{"compound": "SnGeBi4Te8", "space_group": "Cm, #8", "method": "r2SCAN+D3(BJ)", "formation energy from the elements [eV/atom]": -0.22}
{"compound": "Nb4Cu3 intermetallic", "space_group": "Cmmm, #65", "system": "Pt_Cu center, 1 in 12", "method": "HSE06", "mean density of states in a window of roughly ±0.4 eV centred on EF [states/eV per atom]": 0.692}
{"compound": "Al3P2Sb", "space_group": "Imm2, #44", "method": "HSE06", "volume per atom [Å³ per atom]": 23.1}
{"compound": "gallium monoarsenide", "space_group": "P4_2/mnm, #136", "lab value": "GaAs (sphalerite, F-43m): band gap = 1.43 eV (at Γ)", "method": "LDA", "calculated lowest direct band-gap energy E_dir [eV]": 0.235}
{"compound": "HfZrAu2Ge4", "space_group": "P4mm", "system": "Al substituting for Ge (next to 4 Au and 4 Hf), 1 in 16", "method": "PBEsol", "mean density of states in a window of roughly ±0.4 eV centred on EF [states/eV per atom]": 0.425}
{"compound": "Sc6Zr2O", "space_group": "C2/m", "system": "(100) surface, 5.8 Å film", "method": "r²SCAN", "calculated VBM–CBM gap [eV]": 0.00}
{"compound": "Au2CuAgIn4Te8", "space_group": "Amm2, #38", "method": "r²SCAN", "density [g cm⁻³]": 6.491, "average distance from each atom to its closest neighbor [Å]": 2.717, "a-axis length [Å]": 9.024, "lattice constant b [Å]": 9.040, "lattice parameter c [Å]": 12.83, "mean bond length at the Cu site for 4-fold coordination [Å]": 2.596}
{"compound": "Cs2ZrBr5I", "space_group": "I4mm, #107", "system": "neutral V_I center, 36-atom cell", "method": "r²SCAN", "total magnetization of the cell [μB]": 1, "largest on-site spin moment [μB]": 0.410}